monoclinic CsKAg2ZrS4 (space group P2); LDA (remark: doubtful: it includes the strain energy of another functional's geometry); energy of mixing from K2Ag2ZrS4 and Cs2Ag2ZrS4 in the C222 structure: 5.129 meV/atom